Ga5N4As [Imm2], on the lattice of Al5N4As by PET-OMat-S (machine-learned potential) => lowest q = 0 optical phonon frequency ν_opt (minus sign if imaginary) 92.20 1/cm
ordered SnPtS₃.₅Te₀.₅ [Cm, no. 8] by HSE06 => lowest q = 0 optical phonon frequency ν_opt (minus sign if imaginary) 71.78 1/cm
Sn₂Pb₃MgS₆ [P3m1, no. 156], lattice fixed to that of MgPb₃Sn₂Se₆ by r2SCAN => lowest q = 0 optical phonon frequency ν_opt (minus sign if imaginary) -32.88 1/cm
BiCoMgK₃O₆ [C2, no. 5] by r2SCAN => lowest q = 0 optical phonon frequency ν_opt (minus sign if imaginary) 114.0 1/cm